Computed values

Q: What does r²SCAN+rVV10 give for BaTlCs2Br5 [Cmc21, orthorhombic]?
A: The occupied Ba 5p band center relative to the valence band maximum is -12.33 eV, the per-atom electron population of the occupied Br(4p) states is 5.7 and the occupied Br 4p band center relative to the valence band maximum is -1.96 eV.

Q: What does r2SCAN meta-GGA give for Sr6MnN5 [P63/mcm]?
A: The unsigned quadrupole coupling constant (QCC) of Mn is 9.65 MHz and the highest ν_NQR(Mn) is 2.89 MHz.

Task: estimate the r2SCAN meta-GGA result for RbAsF6 [R-3m, rhombohedral].
Answer: ab-plane hole mass 8.9 m_e and mh* (∥ c) 6.3 m_e

Task: estimate the r²SCAN+rVV10 result for C14H15ClO2S [P-1, triclinic].
Answer: minimum carbon–hydrogen bond distance d_min 1.08 angstrom, shortest C–C distance 1.37 angstrom, minimum carbon–oxygen bond distance d_min 1.37 angstrom, minimum oxygen–sulfur bond distance d_min 1.50 angstrom and minimum carbon–chlorine bond distance d_min 1.74 angstrom

Q: What does r²SCAN+rVV10 give for PbAg2SrCl8 [P-1, triclinic]?
A: The occupied Cl 3p band center relative to the valence band maximum is -2.27 eV.

Task: estimate the r2SCAN meta-GGA result for Al3Er2Ge4 [Cmce, orthorhombic].
Answer: N(EF) 0.23 per eV per atom

Task: estimate the r2SCAN meta-GGA result for EuSbO2Cl [Cmcm, orthorhombic].
Answer: cell volume per atom 18.4 Å^3/atom

Q: What does r2SCAN meta-GGA give for ordered SrIn0.5Ga1.5 [Fmmm, orthorhombic]?
A: The mean Bader basin volume V_Bader of Sr is 21.5 Å^3, the mean Bader basin volume V_Bader of In is 34.6 Å^3 and the mean Bader basin volume V_Bader of Ga is 29.1 Å^3.

Q: What does r²SCAN+SOC give for UPa3Rb3N8 [R-3m, rhombohedral]?
A: The SOC-induced valence-band spin splitting is 0.00 meV, the k-linear spin-splitting coefficient of the valence band is 0.00 eV Å, the spin-splitting energy ΔE (CB) is 0.00 meV and the coefficient α of the linear-in-k spin splitting in the conduction band is 0.00 eV Å.

Task: estimate the r2SCAN meta-GGA result for In4AuCu2 [R-3m, rhombohedral].
Answer: N(EF) 0.33 per eV per atom

Task: estimate the r2SCAN meta-GGA result for PuSrF5 [C2/c, monoclinic].
Answer: minimum plutonium–fluorine bond distance d_min 2.36 angstrom and minimum strontium–fluorine bond distance d_min 2.53 angstrom

Q: What does r2SCAN meta-GGA give for Ta2NbRu3 [Pmma]?
A: The bulk elastic modulus is 262 GPa.

Q: What does r2SCAN meta-GGA give for Ru4YLa [R3m, rhombohedral]?
A: The resistivity–mean free path product along the worst axis is 22.6 ×10⁻¹⁶ Ω m².

Task: estimate the r2SCAN meta-GGA result for AuNbP2O8 [C2/m, monoclinic].
Answer: mean Bader basin volume V_Bader of Au 32.6 Å^3, mean Bader basin volume V_Bader of Nb 8.8 Å^3, mean Bader basin volume V_Bader of P 2.8 Å^3 and mean Bader basin volume V_Bader of O 16.2 Å^3

Task: estimate the r²SCAN+rVV10 result for Cs3Tl2Br5Cl2 [I4/mmm].
Answer: plasma frequency 2.35 eV, root-mean-square Fermi velocity 7.01 ×10⁵ m/s, bulk resistivity × electron mean free path 63.6 ×10⁻¹⁶ Ω m², lowest Drude plasma frequency 0.08 eV, maximum plasma frequency 2.88 eV and product of bulk resistivity and mean free path (ρ0λ) along the optimal axis 42.4 ×10⁻¹⁶ Ω m²

Q: What does r²SCAN+rVV10 give for C13H19NO5 [P21]?
A: The hole effective mass along b is 3.8 m_e.